Ti₂NbBi (P4/mmm) by r2SCAN => L* value 81, CIELAB a* (+ red, − green) -1, CIE b* 5, chroma in the CIE L*a*b* colour space 5
MgAgAl (Amm2) by r2SCAN => L* value 89, CIELAB a* (+ red, − green) 1, CIE b* 0.00, chroma in the CIE L*a*b* colour space 1
Ba₄Ag₂O (I4/mmm) by r2SCAN => L* value 62, CIELAB a* (+ red, − green) 25, CIE b* -4, chroma in the CIE L*a*b* colour space 25
La2CuBi4 (P-4m2) by r2SCAN+rVV10 => L* value 71, CIELAB a* (+ red, − green) 0.00, CIE b* -2, chroma in the CIE L*a*b* colour space 2
CaLaRh₄ (F4̄3m) by r2SCAN => L* value 81, CIELAB a* (+ red, − green) 8, CIE b* 9, chroma in the CIE L*a*b* colour space 12
CaHfZrIr2 (I-4m2) by r2SCAN => L* value 71, CIELAB a* (+ red, − green) -1, CIE b* 1, chroma in the CIE L*a*b* colour space 2
Sr₂Au₄In₂Al (I4/mmm) by r2SCAN => L* value 84, CIELAB a* (+ red, − green) 5, CIE b* 5, chroma in the CIE L*a*b* colour space 7
CaScPt₂ (P4/mmm) by r2SCAN => L* value 83, CIELAB a* (+ red, − green) 1, CIE b* 15, chroma in the CIE L*a*b* colour space 15
AuRh₂S₄ (Fd3̄m) by r2SCAN => L* value 71, CIELAB a* (+ red, − green) -1, CIE b* -3, chroma in the CIE L*a*b* colour space 3
SrNiAl₄Si₂ (P4/mmm) by r2SCAN => L* value 77, CIELAB a* (+ red, − green) -1, CIE b* -2, chroma in the CIE L*a*b* colour space 2
Ti₄IrAg (P4/mmm) by r2SCAN => L* value 81, CIELAB a* (+ red, − green) -3, CIE b* 0.00, chroma in the CIE L*a*b* colour space 3
NiPdPt₂ (P4/mmm) by r2SCAN => L* value 88, CIELAB a* (+ red, − green) 1, CIE b* 5, chroma in the CIE L*a*b* colour space 5
AgTe (C2/m) by r2SCAN+rVV10 => L* value 74, CIELAB a* (+ red, − green) -5, CIE b* 14, chroma in the CIE L*a*b* colour space 15
PdAl₇ (Cmcm) by r2SCAN => L* value 94, CIELAB a* (+ red, − green) 0.00, CIE b* 0.00, chroma in the CIE L*a*b* colour space 0.00
TiRhPtCu (F4̄3m) by r2SCAN => L* value 79, CIELAB a* (+ red, − green) -5, CIE b* -3, chroma in the CIE L*a*b* colour space 6
Ca₃Al₂Ge₄ (C2/m) by r2SCAN => L* value 70, CIELAB a* (+ red, − green) 3, CIE b* -4, chroma in the CIE L*a*b* colour space 5
Hf2WGa2 (P4/mbm) by r2SCAN => L* value 71, CIELAB a* (+ red, − green) -3, CIE b* -4, chroma in the CIE L*a*b* colour space 5
Ta₅B₂P (I4/mcm) by r2SCAN => L* value 77, CIELAB a* (+ red, − green) 1, CIE b* 4, chroma in the CIE L*a*b* colour space 4
Y₃Ag₂Au (P3̄m1) by r2SCAN => L* value 70, CIELAB a* (+ red, − green) 7, CIE b* 12, chroma in the CIE L*a*b* colour space 14
Ca₅Mg₂In (Pbam) by r2SCAN => L* value 85, CIELAB a* (+ red, − green) -2, CIE b* 7, chroma in the CIE L*a*b* colour space 7
CaNiAl4 (Pmma) by r2SCAN => L* value 84, CIELAB a* (+ red, − green) 0.00, CIE b* -1, chroma in the CIE L*a*b* colour space 1
TaW₄Si₁₀ (I4/mmm) by r2SCAN => L* value 74, CIELAB a* (+ red, − green) 0.00, CIE b* -5, chroma in the CIE L*a*b* colour space 5
Mn6Sn2CN (P4/mmm) by r2SCAN => L* value 74, CIELAB a* (+ red, − green) 1, CIE b* 4, chroma in the CIE L*a*b* colour space 4
PdAu₃Bi₄ (Pmm2) by r2SCAN => L* value 86, CIELAB a* (+ red, − green) 1, CIE b* 4, chroma in the CIE L*a*b* colour space 5
ScZrAg₆ (Pmm2) by r2SCAN => L* value 77, CIELAB a* (+ red, − green) 2, CIE b* 9, chroma in the CIE L*a*b* colour space 9
Zr12AlSn3 (P4/mmm) by r2SCAN => L* value 77, CIELAB a* (+ red, − green) 0.00, CIE b* -2, chroma in the CIE L*a*b* colour space 2
Pd₅Au₂Zn (I4/mmm) by r2SCAN => L* value 82, CIELAB a* (+ red, − green) 2, CIE b* 7, chroma in the CIE L*a*b* colour space 7
LaPt₂Au₁₀ (Fmmm) by r2SCAN => L* value 79, CIELAB a* (+ red, − green) 0.00, CIE b* 2, chroma in the CIE L*a*b* colour space 2
Ir₅PtAl₆ (Cmmm) by r2SCAN => L* value 75, CIELAB a* (+ red, − green) 2, CIE b* 5, chroma in the CIE L*a*b* colour space 5
V₂Co₉Al (P4/mmm) by r2SCAN => L* value 85, CIELAB a* (+ red, − green) 1, CIE b* 4, chroma in the CIE L*a*b* colour space 4
Sr₂ZnSnN (P2₁/m) by r2SCAN+rVV10 => L* value 69, CIELAB a* (+ red, − green) -3, CIE b* 5, chroma in the CIE L*a*b* colour space 6
La₃RuAl (P1̄) by r2SCAN => L* value 79, CIELAB a* (+ red, − green) 0.00, CIE b* 1, chroma in the CIE L*a*b* colour space 1